- orthorhombic Y3Ag [Immm]: r2SCAN spectral reflectance R(λ) at 450 nm 52 %, spectral reflectance R(λ) at 550 nm 48 %, spectral reflectance R(λ) at 633 nm 50 %, spectral reflectance R(λ) at 650 nm 51 %
- tetragonal Ca2MgIr4Sn3 [P-4m2]: r2SCAN spectral reflectance R(λ) at 450 nm 52 %, spectral reflectance R(λ) at 550 nm 53 %, spectral reflectance R(λ) at 633 nm 58 %, spectral reflectance R(λ) at 650 nm 58 %
- tetragonal Pr3Si2 [P4/mbm]: r2SCAN spectral reflectance R(λ) at 450 nm 42 %, spectral reflectance R(λ) at 550 nm 44 %, spectral reflectance R(λ) at 633 nm 47 %, spectral reflectance R(λ) at 650 nm 48 %
- YZn5 [P6/mmm]: r2SCAN spectral reflectance R(λ) at 450 nm 54 %, spectral reflectance R(λ) at 550 nm 55 %, spectral reflectance R(λ) at 633 nm 54 %, spectral reflectance R(λ) at 650 nm 54 %
- Mg2PtBi [P4/mmm]: r2SCAN spectral reflectance R(λ) at 450 nm 68 %, spectral reflectance R(λ) at 550 nm 80 %, spectral reflectance R(λ) at 633 nm 81 %, spectral reflectance R(λ) at 650 nm 81 %
- tetragonal AgZn8Ga5 [I-4]: r2SCAN spectral reflectance R(λ) at 450 nm 78 %, spectral reflectance R(λ) at 550 nm 78 %, spectral reflectance R(λ) at 633 nm 78 %, spectral reflectance R(λ) at 650 nm 78 %
- monoclinic Ba3Au2Al4 [C2/m]: r2SCAN spectral reflectance R(λ) at 450 nm 43 %, spectral reflectance R(λ) at 550 nm 50 %, spectral reflectance R(λ) at 633 nm 52 %, spectral reflectance R(λ) at 650 nm 52 %
- Na2MgIrO4 [P2/m]: r2SCAN spectral reflectance R(λ) at 450 nm 13 %, spectral reflectance R(λ) at 550 nm 17 %, spectral reflectance R(λ) at 633 nm 14 %, spectral reflectance R(λ) at 650 nm 14 %
- hexagonal SrLaPd2P2 [P63/mmc]: r2SCAN spectral reflectance R(λ) at 450 nm 36 %, spectral reflectance R(λ) at 550 nm 43 %, spectral reflectance R(λ) at 633 nm 44 %, spectral reflectance R(λ) at 650 nm 43 %
- cubic Sr6Si2ON [Fm-3m]: r2SCAN+rVV10 spectral reflectance R(λ) at 450 nm 31 %, spectral reflectance R(λ) at 550 nm 28 %, spectral reflectance R(λ) at 633 nm 24 %, spectral reflectance R(λ) at 650 nm 23 %
- orthorhombic NiTiS2 [Pnma]: r2SCAN spectral reflectance R(λ) at 450 nm 43 %, spectral reflectance R(λ) at 550 nm 43 %, spectral reflectance R(λ) at 633 nm 46 %, spectral reflectance R(λ) at 650 nm 46 %
- monoclinic Zr3Ni7As4 [C2/m]: r2SCAN spectral reflectance R(λ) at 450 nm 48 %, spectral reflectance R(λ) at 550 nm 49 %, spectral reflectance R(λ) at 633 nm 51 %, spectral reflectance R(λ) at 650 nm 51 %
- Ti6BN3 [P21/m]: r2SCAN spectral reflectance R(λ) at 450 nm 48 %, spectral reflectance R(λ) at 550 nm 48 %, spectral reflectance R(λ) at 633 nm 50 %, spectral reflectance R(λ) at 650 nm 50 %
- hexagonal CaMg3Pd2 [P6/mmm]: r2SCAN spectral reflectance R(λ) at 450 nm 50 %, spectral reflectance R(λ) at 550 nm 77 %, spectral reflectance R(λ) at 633 nm 80 %, spectral reflectance R(λ) at 650 nm 80 %
- HfPd2Au4 [C2/m]: r2SCAN spectral reflectance R(λ) at 450 nm 57 %, spectral reflectance R(λ) at 550 nm 55 %, spectral reflectance R(λ) at 633 nm 59 %, spectral reflectance R(λ) at 650 nm 59 %
- monoclinic Y2IrSn2 [C2/m]: r2SCAN spectral reflectance R(λ) at 450 nm 44 %, spectral reflectance R(λ) at 550 nm 46 %, spectral reflectance R(λ) at 633 nm 45 %, spectral reflectance R(λ) at 650 nm 46 %
- tetragonal CaY4Al5 [P4/mmm]: r2SCAN spectral reflectance R(λ) at 450 nm 59 %, spectral reflectance R(λ) at 550 nm 61 %, spectral reflectance R(λ) at 633 nm 60 %, spectral reflectance R(λ) at 650 nm 61 %
- tetragonal Ca2Cu3Zn4Al [P-4m2]: r2SCAN spectral reflectance R(λ) at 450 nm 70 %, spectral reflectance R(λ) at 550 nm 81 %, spectral reflectance R(λ) at 633 nm 81 %, spectral reflectance R(λ) at 650 nm 80 %
- Y3Mg3Ag2 [P-62m]: r2SCAN spectral reflectance R(λ) at 450 nm 52 %, spectral reflectance R(λ) at 550 nm 64 %, spectral reflectance R(λ) at 633 nm 60 %, spectral reflectance R(λ) at 650 nm 59 %
- monoclinic ZnTi5N6 [C2/m]: r2SCAN spectral reflectance R(λ) at 450 nm 23 %, spectral reflectance R(λ) at 550 nm 20 %, spectral reflectance R(λ) at 633 nm 50 %, spectral reflectance R(λ) at 650 nm 57 %
- ScZr2AgN [P4/mmm]: r2SCAN spectral reflectance R(λ) at 450 nm 55 %, spectral reflectance R(λ) at 550 nm 50 %, spectral reflectance R(λ) at 633 nm 46 %, spectral reflectance R(λ) at 650 nm 47 %
- Zn3In [Cmcm]: r2SCAN spectral reflectance R(λ) at 450 nm 87 %, spectral reflectance R(λ) at 550 nm 86 %, spectral reflectance R(λ) at 633 nm 83 %, spectral reflectance R(λ) at 650 nm 82 %
- tetragonal MgNi5P [P4/mmm]: r2SCAN spectral reflectance R(λ) at 450 nm 56 %, spectral reflectance R(λ) at 550 nm 60 %, spectral reflectance R(λ) at 633 nm 65 %, spectral reflectance R(λ) at 650 nm 65 %
- CoRh3Zn2 [P4/mmm]: r2SCAN spectral reflectance R(λ) at 450 nm 58 %, spectral reflectance R(λ) at 550 nm 60 %, spectral reflectance R(λ) at 633 nm 60 %, spectral reflectance R(λ) at 650 nm 60 %
- orthorhombic Ba2AgAu3 [Fmmm]: r2SCAN spectral reflectance R(λ) at 450 nm 40 %, spectral reflectance R(λ) at 550 nm 49 %, spectral reflectance R(λ) at 633 nm 51 %, spectral reflectance R(λ) at 650 nm 51 %
- orthorhombic Cu7Ag [Fmmm]: r2SCAN spectral reflectance R(λ) at 450 nm 57 %, spectral reflectance R(λ) at 550 nm 66 %, spectral reflectance R(λ) at 633 nm 72 %, spectral reflectance R(λ) at 650 nm 74 %
- La2PtCu [Amm2]: r2SCAN spectral reflectance R(λ) at 450 nm 38 %, spectral reflectance R(λ) at 550 nm 48 %, spectral reflectance R(λ) at 633 nm 49 %, spectral reflectance R(λ) at 650 nm 51 %
- monoclinic La6CoIn2 [C2/m]: r2SCAN spectral reflectance R(λ) at 450 nm 50 %, spectral reflectance R(λ) at 550 nm 54 %, spectral reflectance R(λ) at 633 nm 56 %, spectral reflectance R(λ) at 650 nm 56 %
- tetragonal InSnBi2 [P4/mmm]: r2SCAN+rVV10 spectral reflectance R(λ) at 450 nm 81 %, spectral reflectance R(λ) at 550 nm 77 %, spectral reflectance R(λ) at 633 nm 80 %, spectral reflectance R(λ) at 650 nm 81 %
- tetragonal HfNbIn2 [P4/mmm]: r2SCAN spectral reflectance R(λ) at 450 nm 42 %, spectral reflectance R(λ) at 550 nm 46 %, spectral reflectance R(λ) at 633 nm 50 %, spectral reflectance R(λ) at 650 nm 50 %
- trigonal Sr6Pt2Ag [P-31m]: r2SCAN spectral reflectance R(λ) at 450 nm 35 %, spectral reflectance R(λ) at 550 nm 66 %, spectral reflectance R(λ) at 633 nm 65 %, spectral reflectance R(λ) at 650 nm 64 %
- AcAlIO6 [P312]: r2SCAN spectral reflectance R(λ) at 450 nm 16 %, spectral reflectance R(λ) at 550 nm 14 %, spectral reflectance R(λ) at 633 nm 13 %, spectral reflectance R(λ) at 650 nm 13 %